TiRhPtCu in P-1; PET-OMat-S (machine-learned potential); shear modulus (Hill average) 93.64 GPa; Young's modulus (Hill average) 243.3 GPa; Poisson's ratio (Hill average) 0.299; longitudinal speed of sound in a polycrystal 5.210 km/s; transverse speed of sound in a polycrystal 2.789 km/s; elastic Debye temperature 383.7 K
MgZn2WN4 in I-42m, (100) face, film thickness 7.0 Å; DFT-PBEsol; surface energy 2.24 J/m²
Si11C in P-4m2, neutral interstitial copper atom (Cu_i), 48 atoms per supercell; DFT-PBEsol; density of states within about 0.4 eV of the Fermi level 0.124 states/eV per atom
BeCN2 in I-4m2, (100) face, film thickness 5.9 Å; r2SCAN+rVV10; surface energy 0.66 J/m²
D03 triiron silicide, substitutional molybdenum impurity at the iron site (MoFe) (next to 8 Fe), substituted fraction x = 1/24; PET-OMat-S (machine-learned potential); substitution energy 0.34 eV
FrY2F7 in Cmmm, neutral native francium interstitial (Fr_i), 30 atoms per supercell; DFT-HSE06; theoretical widest gap near the Fermi level 7.940 eV; theoretical gap between filled and empty levels 0.187 eV; net spin moment of the cell 1 μB; largest spin moment on one atom 0.087 μB
RbCl in R3m, Sr substituting for Rb (site 1 of 2), 1 in 14; DFT-r2SCAN (remark: doubtful); net spin moment of the cell 0.000 μB; largest spin moment on one atom 0.000 μB
Ag2MoTe4 in P-42m; r2SCAN+rVV10; volume 31.8 Å³ per atom
CsHg2GaSe4 in I222, (001) face, film thickness 4.6 Å; SG4; ionization potential 5.32 eV
NiAu in P4/nmm, (001) face, film thickness 6.9 Å; r2SCAN+rVV10; density of states within about 0.2 eV of the Fermi level 0.770 states/eV per atom; spin polarisation near the Fermi level -60.42 %; largest spin moment on one atom 0.820 μB; orbital moment of the most magnetic element 0.071 μB
rhombohedral chromic chloride, 2D sheet, 2-layer slab; rev-vdW-DF2; net moment 0.75 μB per atom
terbium orthotantalate in C2/c; DFT-PBEsol; volume 12.3 Å³ per atom
Pd4Ag3, (101)-cut slab, ~8 Å thick ({771} of the parent cubic lattice), outermost Ag replaced by Zn; DFT-HSE06; work function 4.49 eV
Ca3Au8Si3 in P-1, neutral missing gold atom (VAu) (site 2 of 4), 28-atom supercell, elemental reference states; PET-OMat-S (machine-learned potential); defect formation energy 0.98 eV
Y4GaN3 in P6_3/mmc, neutral missing yttrium atom (VY) (6-fold site), 48-atom supercell, elemental reference states; DFT-r2SCAN; defect formation energy 4.72 eV
Nb2Al3Pt3 in Pmmn; DFT-HSE06; bulk modulus 187 GPa
SrCuNiP2 in I-4m2, (100) face, film thickness 6.0 Å; DFT-PBEsol; work function 3.62 eV
HfZr5AlAs2 in Amm2; DFT-PBEsol; energy of formation -0.74 eV per atom
Hf2Fe2IrRhAl2 in P-4m2; N12; volume 14.1 Å³ per atom
Zr2Au2In in P4_2/mnm; DFT-HSE06; energy of formation -0.59 eV per atom
AgCd3PS6 in Cc, neutral native cadmium interstitial (Cd_i), 44 atoms per supercell; DFT-r2SCAN; largest shift of a host atom 3.430 Å
Pd2SnSe3 in P-3m1, (0001) face, film thickness 10.0 Å; r2SCAN+SOC; theoretical band gap 0.00 eV
MgTa2S4 in Imm2, P substituting for S (4-fold site), 1 in 20; DFT-r2SCAN; substitution energy 1.59 eV
Rb2NaAs in P6_3/mmc, substitutional tin impurity at the arsenic site (SnAs), substituted fraction x = 1/8; DD-RSH-CAM; net spin moment of the cell 1 μB
Hf3V2Se9Te in P3m1, substitutional gallium impurity at the vanadium site (Ga_V) (next to 6 Se), substituted fraction x = 1/6; r2SCAN+D3(BJ); lattice constant a 3.696 Å; lattice constant c 30.88 Å; mean distance from the doped site to its 6 nearest neighbours 2.838 Å; change in volume per atom 1.859 %
BaAg2SiSe2Te2 in Fmm2, (110) surface, 3.6 Å film; DFT-PBEsol; electron affinity 3.55 eV
Li3AlGa2O6 in Cm; DFT-PBEsol (remark: doubtful); static permittivity 9.8
CsNa2F3 in Immm, (010) face, film thickness 6.9 Å; SevenNet-l3i5 (machine-learned potential); surface energy 0.28 J/m²
Ag2CdSiS3Se in Cm, (010) surface, 11.7 Å film; r2SCAN+rVV10; ionization potential 6.14 eV
Y2ScGaN4 in C2/m, (010) face, film thickness 6.5 Å; HISS+SOC; ionization potential 3.97 eV
Sb5As3Se12 in Pm; SOGGA (remark: doubtful: it includes the strain energy of another functional's geometry); energy of formation -0.17 eV per atom
MgCd4SeTe4 in Cm; DFT-PBEsol; bulk modulus 42 GPa